Calculated properties

At the GFN1-xTB (tight binding) level, rhombohedral ordered Ge0.375Si0.625 (#160) (-0.8% [0001] uniaxial strain) shows an energy relative to the unstrained structure of 0.596 meV/atom and a tension-positive uniaxial stress of -1.043 GPa. According to PBEsol, hexagonal CdHOBr (#186) (+1.5% (0001) biaxial strain) has an energy relative to the unstrained structure of 2.126 meV/atom and an average in-plane normal stress (+ tensile, − compressive) of 1.396 GPa. According to r2SCAN+rVV10, wolframite-type InVO4 (+3% biaxial strain parallel to (001), zero out-of-plane strain) has an energy relative to the unstrained structure of 22.96 meV/atom and an average in-plane normal stress (+ tensile, − compressive) of 10.30 GPa. At the rVV10 level, hexagonal ordered GaTe0.5Se0.5 (#187) (+1.2% [11-20] uniaxial strain) shows an energy relative to the unstrained structure of 0.810 meV/atom and a tension-positive uniaxial stress of 0.755 GPa. At the PET-OMat-S (machine-learned potential) level, Zr8LiPdAg2 (I4/mmm) (+1.5% shear strain between [100] and [001]) shows an energy relative to the unstrained structure of 0.785 meV/atom and a tangential stress of 0.795 GPa. At the PBEsol level, Rb2LiIrBr6 (P-3m1) (+2.4% biaxial strain in the (11-20) plane) shows an energy relative to the unstrained structure of 2.440 meV/atom and an average in-plane normal stress (+ tensile, − compressive) of 0.522 GPa. According to r2SCAN+D4, orthorhombic ordered Mg0.5Zn0.5S (#33) (-0.5% (001) biaxial strain) has an energy relative to the unstrained structure of 0.413 meV/atom and an average in-plane normal stress (+ tensile, − compressive) of -0.636 GPa. At the vdW-DF-cx level, trigonal Hf2N2S (#164) (+1.5% [0001] uniaxial strain) shows an energy relative to the unstrained structure of 2.190 meV/atom and a tension-positive uniaxial stress of 3.341 GPa. According to PET-OMat-S (machine-learned potential), InGa2BSb3P (Cm) (+2% biaxial strain in the (010) plane, other dimensions held) has an energy relative to the unstrained structure of 7.781 meV/atom and an average in-plane normal stress (+ tensile, − compressive) of 2.313 GPa. According to Stillinger-Weber (force field), monoclinic Zn6S5Te (#8) (+1% [010] uniaxial strain) has an energy relative to the unstrained structure of 0.815 meV/atom and a tension-positive uniaxial stress of 1.220 GPa. At the Stillinger-Weber (force field) level, Cd3Zn2Se2Te3 (R3m) (+0.75% biaxial strain in the (0001) plane) shows an energy relative to the unstrained structure of 0.964 meV/atom and an average in-plane normal stress (+ tensile, − compressive) of 0.708 GPa. According to MEAM (force field), Pd4Ni (I4/mmm) (-2% uniaxial strain along [110]) has an energy relative to the unstrained structure of 1.627 meV/atom and a tension-positive uniaxial stress of -1.796 GPa. According to vdW-DF, trigonal PbGe8Si3 (#156) (sheared by +1.5% between the [1-100] and [11-20] axes) has an energy relative to the unstrained structure of 0.504 meV/atom and a tangential stress of 0.514 GPa. According to PBEsol+D3(BJ), rhombohedral CdAlSbSe (#160) (-3% biaxial strain parallel to (0001), zero out-of-plane strain) has an energy relative to the unstrained structure of 22.72 meV/atom and an average in-plane normal stress (+ tensile, − compressive) of -4.524 GPa. At the r2SCAN+SOC level, tetragonal silver mercury tin sulfide (Ag2HgSnS4) (#121) (-0.5% [001] uniaxial strain) shows an energy relative to the unstrained structure of 0.052 meV/atom and a tension-positive uniaxial stress of -0.135 GPa. According to rVV10, tetragonal calcium tin selenide (Ca3SnSe4) (#123) (-2.4% (001) biaxial strain) has an energy relative to the unstrained structure of 14.04 meV/atom and an average in-plane normal stress (+ tensile, − compressive) of -3.646 GPa. According to GAM, CdHg2ZnTe4 (P-4m2) (-1% biaxial strain in the (110) plane) has an energy relative to the unstrained structure of 0.986 meV/atom and an average in-plane normal stress (+ tensile, − compressive) of -0.357 GPa. At the MACE-MPA-0 (machine-learned potential) level, NiCu2Sn2 (P-6m2) (+2.4% shear strain between [1-100] and [0001]) shows an energy relative to the unstrained structure of 0.851 meV/atom and a tangential stress of 0.680 GPa. At the LAK level, Mg2SeTe (R-3m) (+1% uniaxial strain along [1-100]) shows an energy relative to the unstrained structure of 0.657 meV/atom and a tension-positive uniaxial stress of 0.895 GPa. According to MS0, monoclinic SrH2PbO2BrCl (#8) (uniaxial [100] strain of +3%, laterally clamped) has an energy relative to the unstrained structure of 1.676 meV/atom and a tension-positive uniaxial stress of 1.193 GPa. At the r2SCAN level, Ba3Zr2PbO9 (P-3m1) (-2.25% biaxial strain in the (0001) plane) shows an energy relative to the unstrained structure of 14.07 meV/atom and an average in-plane normal stress (+ tensile, − compressive) of -6.771 GPa. At the HSE06 level, Sn6Si3Ge (R3m) (-1% uniaxial strain along [11-20]) shows an energy relative to the unstrained structure of 0.998 meV/atom and a tension-positive uniaxial stress of -1.080 GPa. According to r2SCAN, monoclinic barium silver titanium fluoride (BaAg2TiF8) (#10) (+1.5% biaxial strain parallel to (100), zero out-of-plane strain) has an energy relative to the unstrained structure of 2.415 meV/atom and an average in-plane normal stress (+ tensile, − compressive) of 1.563 GPa. According to PBEsol, monoclinic barium strontium copper oxide (Ba2SrCu3O6) (#12) (+2.4% (100) biaxial strain) has an energy relative to the unstrained structure of 11.40 meV/atom and an average in-plane normal stress (+ tensile, − compressive) of 5.183 GPa.